crystal  system  functional  remark  forward-switching intrinsic E_c, from the steepest gradient of the energy–polarization path [MV/cm]  intrinsic coercive field for backward switching, from the steepest slope of the energy path [MV/cm]
Hf0.5Zr0.5O2 in the polar orthorhombic Pca2_1 phase  biaxially strained (-3%) (101) film, single Hf16Zr16O64 SQS, coherent polarization reversal by exchange of the polar and nonpolar spacer layers  PBEsol  the same calculation in r2SCAN+rVV10 missed its lab check; probably an upper bound; real films switch at far lower fields  16.7  13.2
Pca2₁ Hf0.5Zr0.5O2 with 3.12% La on cation sites and 1.56% H on anion sites  stress-free boundary conditions, one quasirandom Zr16Hf15LaO63H simulation cell, whole-cell polarization switching that swaps polar and spacer layers  r2SCAN  the same calculation in r2SCAN+rVV10 missed its lab check; another path to the same state is lower; real films switch at far lower fields  12.6  10.9
silver-doped Hf0.5Zr0.5O2 in the polar Pca2_1 phase, Ag on 6.25% of cation sites with compensating V_O on 4.69% of O sites  stress-free, single Hf15Zr15Ag2O61 special quasirandom structure, collective polarization reversal through the nonpolar tetragonal intermediate  PBEsol  the same calculation in r2SCAN+rVV10 missed its lab check; the tetragonal structure is distorted; real films switch at far lower fields  8.9  19.4
erbium-doped ZrO2 in the polar Pca2_1 phase, Er on 6.25% of cation sites with compensating V_O on 1.56% of O sites  biaxially strained (0%) (111) film, single Zr30Er2O63 SQS, coherent polarization reversal by exchange of the polar and nonpolar spacer layers  LDA  the same calculation in r2SCAN+rVV10 missed its lab check; real films switch at far lower fields  8.0  6.4